Computed values

When the etch step *HfF + HF(g) → *HfF-F + H (on 1 O), where F is shared with Hf (HF splitting its H-F bond; once the site has reacted with 1 HF) on bare monoclinic HfO2(-111) (1.31 nm² cell) is calculated with r²SCAN+rVV10, the zero-point correction to the adsorption energy before reaction is 0.06 eV and the zero-point correction to the reaction energy (from the separated reactants to the product) is 0.12 eV.
We ran r²SCAN+rVV10 on the etch step XeF2(g) → F (on 1 Pt) + XeF (on 1 Pt) (XeF2 breaking its Xe-F bond) on uncovered Pt(111) surface (1.07 nm² cell) (remark: its electronic state is in doubt) and found that its zero-point correction to the adsorption energy before reaction is 0 eV and its zero-point correction to the reaction energy (from the separated reactants to the product) is 0.00 eV.
We ran r²SCAN+rVV10 on the ligand transfer F* + Al(CH3)3 → CH3* + AlF(CH3)2, which hands CH3 to a top Hf atom (originally bonded to 6 F; already with 2 CH3 in place of as many F) on HfF4(100) (1.52 nm² cell) and found that its zero-point correction to the adsorption energy before reaction is 0.1 eV.
We ran r²SCAN+rVV10 on the reaction O-SiH2(NEt2)* + H2O2 → O-SiH2(OOH)* + HNEt2 (co-reactant's ligand exchange; following O-H* + SiH2(NEt2)2 → O-SiH2(NEt2)* + HNEt2; the grafted Si is bonded to one O of the surface) on α-cristobalite SiO2(101) surface with 4.9 single silanol groups/nm² (1.63 nm² cell) and found that its zero-point correction to the adsorption energy before reaction is 0.08 eV.
We ran r²SCAN+rVV10 on the ligand transfer F* + HBr → Br* + HF, which hands Br to a top Al atom (originally bonded to 2 O and 2 F) on fluorinated α-Al2O3(0001), θ(F) = 10.2 nm⁻² (1.37 nm² cell) (remark: the starting site has a lower form) and found that its zero-point correction to the adsorption energy before reaction is 0.05 eV and its zero-point correction to the reaction energy (from the separated reactants to the separated products) is 0.05 eV.
We ran r²SCAN+rVV10 on the reaction NH3(g) + Cl* → NH2* + HCl(g) (exchange with a surface group; the molecule's H atom bonds to the surface group's Cl atom, and the rest of the molecule stays on the surface) at a surface Ga atom on otherwise pristine GaN(11-20) surface (a neighbouring N bears H, 1.14 nm² cell) and found that its zero-point correction to the adsorption energy before reaction is 0.14 eV and its zero-point correction to the reaction energy (from the separated reactants to the separated products) is -0.08 eV.